Simulation summary

- Ho$_2$CuS$_2$O$_{14}$Te$_2$ in P-1, (001) surface plane, top layer Ho, then O, from the bulk band edges: r2SCAN (remark: 4f levels left out) CBM depth below vacuum 5.0 eV
- GaAgSeS in I2$_1$2$_1$2$_1$, (101) surface plane, top layer Se, then Ga, from the bulk band edges: r2SCAN CBM depth below vacuum 4.7 eV